Computed values

compound, symmetry, system, method, result
BaLa2Hg3, P4/mmm, -, WC, density of states within about 0.2 eV of the Fermi level 1.011 states/eV per atom
Cu2ZrP2, P-3m1, +1.5% uniaxial strain along [0001], PBEsol, "density of states within about 0.2 eV of the Fermi level 0.154 states/eV per atom; energy relative to the unstrained cell 2.018 meV/atom; uniaxial stress, positive in tension 2.843 GPa"
Ca2Co3Au, R-3m, -, WC, density of states within about 0.2 eV of the Fermi level 0.823 states/eV per atom; spin polarisation near the Fermi level -59.78 %; largest spin moment on one atom 1.456 μB
Ca2Zn3La, P4/mmm, -, HSEsol+SOC, density of states within about 0.2 eV of the Fermi level 0.676 states/eV per atom
ScPd2Sb, I4/mmm, -, WC, density of states within about 0.2 eV of the Fermi level 0.226 states/eV per atom; mean Fermi velocity 3.508 10⁵ m/s
TiWPtAl3, Amm2, -2% uniaxial strain along [010], HISS, "density of states within about 0.2 eV of the Fermi level 0.194 states/eV per atom; energy relative to the unstrained cell 2.791 meV/atom; uniaxial stress, positive in tension -3.217 GPa"
La2Mn2O3S2, I4/mmm, on the lattice of La2Fe2O3S2, rev-vdW-DF2+SOC, "density of states within about 0.2 eV of the Fermi level 0.452 states/eV per atom; largest spin moment on one atom 3.788 μB; largest orbital moment on one atom, in size 0.017 μB"
ZrTi2CuN, P4/mmm, -, r2SCAN+SOC, density of states within about 0.2 eV of the Fermi level 0.713 states/eV per atom